Task: estimate the DFT (PBEsol) result for Nb₆AlIr (space group Pm3̄, cubic).
Answer: density 9.593 g/cm^3, mean NN distance 2.608 Å, lattice parameter a 5.123 Å, mean nearest-neighbour (NN) distance of iridium for a coordination number of 12 2.855 Å and mean nearest-neighbour (NN) distance of aluminum for a coordination number of 12 2.872 Å

Q: What does DFT (r2SCAN) give for HfSi3O8 (space group Immm)?
A: The density is 6.014 g/cm^3, the mean NN distance is 1.804 Å, the lattice parameter a is 5.682 Å, the length of lattice vector b is 6.021 Å, the cell parameter along the c axis is 6.308 Å and the mean nearest-neighbour (NN) distance of silicon for a coordination number of 6 is 1.820 Å.

Q: What does DFT (LDA) give for BaLaFe₂O₆ (space group Fm3̄m, cubic)?
A: The density is 7.305 g/cm^3, the mean NN distance is 2.059 Å, the lattice parameter a is 7.606 Å, the mean nearest-neighbour (NN) distance of barium for a coordination number of 12 is 2.689 Å and the mean nearest-neighbour (NN) distance of lanthanum for a coordination number of 12 is 2.689 Å.

Task: estimate the DFT (PBEsol) result for Ta3C2P (space group R32).
Answer: density 12.89 g/cm^3, mean NN distance 2.312 Å, lattice parameter a 5.442 Å, cell parameter along the c axis 9.010 Å, mean nearest-neighbour (NN) distance of phosphorus for a coordination number of 6 2.396 Å and mean nearest-neighbour (NN) distance of carbon for a coordination number of 6 2.337 Å

Q: What does DFT (PBEsol) give for Cs₂Rb₂IrCuC₄ (space group P3m1, trigonal)?
A: The density is 4.610 g/cm^3, the mean NN distance is 2.184 Å, the lattice parameter a is 5.517 Å, the cell parameter along the c axis is 10.12 Å, the mean nearest-neighbour (NN) distance of rubidium for a coordination number of 12 is 3.545 Å and the mean nearest-neighbour (NN) distance of cesium for a coordination number of 12 is 3.552 Å.

Q: What does DFT (PBEsol) give for AlB3As4 (space group P-43m)?
A: The density is 4.689 g/cm^3, the mean NN distance is 2.157 Å, the lattice parameter a is 5.029 Å and the mean nearest-neighbour (NN) distance of arsenic for a coordination number of 4 is 2.181 Å.

Q: What does DFT (PBE) give for ordered Ba₀.₅Sr₀.₅Hf₀.₅Zr₀.₅O₃ (space group Pmmm, orthorhombic)?
A: The density is 6.678 g/cm^3, the mean NN distance is 2.260 Å, the lattice parameter a is 4.186 Å, the length of lattice vector b is 5.922 Å, the cell parameter along the c axis is 5.925 Å and the mean nearest-neighbour (NN) distance of barium for a coordination number of 12 is 2.973 Å.

Task: estimate the DFT (PBEsol) result for PdTeS (space group Pca2₁, orthorhombic).
Answer: density 6.900 g/cm^3, mean NN distance 2.405 Å, lattice parameter a 7.175 Å, length of lattice vector b 5.994 Å, cell parameter along the c axis 5.956 Å and mean nearest-neighbour (NN) distance of tellurium for a coordination number of 3 2.559 Å

Task: estimate the DFT (r2SCAN) result for Sc2AlB5N8 (space group Cm).
Answer: density 3.303 g/cm^3, mean NN distance 1.566 Å, lattice parameter a 10.05 Å, length of lattice vector b 5.607 Å, cell parameter along the c axis 5.090 Å and angle between the a and c axes of the conventional cell 97.35 degrees

Task: estimate the DFT (PBEsol) result for Cs2AgInBr3Cl3 (space group Fmm2).
Answer: density 4.582 g/cm^3, mean NN distance 2.832 Å, lattice parameter a 10.43 Å, length of lattice vector b 10.86 Å, cell parameter along the c axis 10.68 Å and mean nearest-neighbour (NN) distance of chlorine for a coordination number of 2 2.607 Å

Q: What does DFT (PBE) give for ordered Hf₀.₂₅Zr₀.₇₅O₂ (space group I4̄2m, tetragonal)?
A: The density is 6.976 g/cm^3, the mean NN distance is 2.075 Å, the lattice parameter a is 5.115 Å, the cell parameter along the c axis is 10.56 Å, the mean nearest-neighbour (NN) distance of hafnium for a coordination number of 4 is 2.072 Å and the mean nearest-neighbour (NN) distance of zirconium for a coordination number of 4 is 2.077 Å.

Q: What does DFT (PBEsol) give for ordered Sc₀.₅Al₀.₅Hf₁.₅Zr₀.₅N (space group P3m1, trigonal)?
A: The density is 9.136 g/cm^3, the mean NN distance is 2.441 Å, the lattice parameter a is 3.204 Å, the cell parameter along the c axis is 14.85 Å, the mean nearest-neighbour (NN) distance of hafnium for a coordination number of 3 is 2.232 Å and the mean nearest-neighbour (NN) distance of zirconium for a coordination number of 3 is 2.261 Å.

Q: What does PBE+D3(BJ) give for ordered Hf₀.₅Zr₀.₅PI (space group Pm, monoclinic)?
A: The density is 6.175 g/cm^3, the mean NN distance is 2.680 Å, the mean nearest-neighbour (NN) distance of zirconium for a coordination number of 3 is 2.528 Å and the mean nearest-neighbour (NN) distance of hafnium for a coordination number of 3 is 2.516 Å.

Task: estimate the DFT (PBEsol) result for Sn₃Si₂CGe₄ (space group Imm2, orthorhombic).
Answer: density 5.324 g/cm^3, mean NN distance 2.287 Å, lattice parameter a 3.992 Å, length of lattice vector b 19.91 Å, cell parameter along the c axis 5.610 Å and avg. NN distance (Si) 1.893 Å

Q: What does DFT (PBEsol) give for Hf₂TiVO₈ (space group C222, orthorhombic)?
A: The density is 6.521 g/cm^3, the mean NN distance is 1.954 Å, the lattice parameter a is 5.461 Å, the length of lattice vector b is 9.965 Å, the cell parameter along the c axis is 5.464 Å and the mean nearest-neighbour (NN) distance of titanium for a coordination number of 6 is 1.975 Å.

Q: What does DFT (PBEsol) give for Al4As3PO16 (space group I-4)?
A: The density is 2.647 g/cm^3, the mean NN distance is 1.677 Å, the lattice parameter a is 7.180 Å, the cell parameter along the c axis is 15.08 Å, the mean nearest-neighbour (NN) distance of arsenic for a coordination number of 4 is 1.699 Å and the mean nearest-neighbour (NN) distance of phosphorus for a coordination number of 4 is 1.546 Å.

Q: What does DFT (r2SCAN) give for Zr₃NbMoWN₆ (space group Cm, monoclinic)?
A: The density is 8.800 g/cm^3, the mean NN distance is 2.201 Å, the lattice parameter a is 15.50 Å, the length of lattice vector b is 3.094 Å, the cell parameter along the c axis is 5.748 Å and the angle between the a and c axes of the conventional cell is 90.18 degrees.

Task: estimate the DFT (PBEsol) result for Al3InN4 (space group Pmmm).
Answer: density 5.515 g/cm^3, mean NN distance 2.051 Å, lattice parameter a 2.966 Å, length of lattice vector b 4.255 Å, cell parameter along the c axis 6.007 Å and mean nearest-neighbour (NN) distance of aluminum for a coordination number of 6 2.091 Å

Q: What does DFT (PBEsol) give for Mg₂CdZn₃O₆ (space group R3, rhombohedral)?
A: The density is 5.034 g/cm^3, the mean NN distance is 1.984 Å, the lattice parameter a is 5.739 Å, the cell parameter along the c axis is 15.72 Å, the mean nearest-neighbour (NN) distance of magnesium for a coordination number of 4 is 1.963 Å and the mean nearest-neighbour (NN) distance of cadmium for a coordination number of 4 is 2.166 Å.

Task: estimate the DFT (r2SCAN) result for Nb₂Cd₃Sb₂P₂ (space group Cmm2, orthorhombic).
Answer: density 6.085 g/cm^3, mean NN distance 2.545 Å, lattice parameter a 8.268 Å, length of lattice vector b 8.968 Å, cell parameter along the c axis 6.098 Å and mean nearest-neighbour (NN) distance of phosphorus for a coordination number of 5 2.521 Å

Q: What does DFT (PBE) give for GeZrO4 (space group P4/nbm)?
A: The density is 5.954 g/cm^3, the mean NN distance is 1.877 Å, the lattice parameter a is 5.176 Å, the cell parameter along the c axis is 4.745 Å and the mean nearest-neighbour (NN) distance of germanium for a coordination number of 4 is 1.807 Å.

Task: estimate the DFT (PBE) result for In3Ga2AlP6 (space group Pm).
Answer: density 4.102 g/cm^3, mean NN distance 2.445 Å, lattice parameter a 7.030 Å, length of lattice vector b 4.044 Å, cell parameter along the c axis 9.921 Å and angle between the a and c axes of the conventional cell 90.35 degrees

Q: What does DFT (PBEsol) give for Ag₆AsPS₈ (space group Pm, monoclinic)?
A: The density is 4.949 g/cm^3, the mean NN distance is 2.265 Å, the lattice parameter a is 6.505 Å, the length of lattice vector b is 7.640 Å, the cell parameter along the c axis is 6.815 Å and the angle between the a and c axes of the conventional cell is 90.01 degrees.

Q: What does DFT (PBE) give for YScAlInN₄ (space group Pmm2, orthorhombic)?
A: The density is 5.630 g/cm^3, the mean NN distance is 2.203 Å, the lattice parameter a is 3.274 Å, the length of lattice vector b is 4.615 Å, the cell parameter along the c axis is 6.476 Å and the mean nearest-neighbour (NN) distance of indium for a coordination number of 6 is 2.295 Å.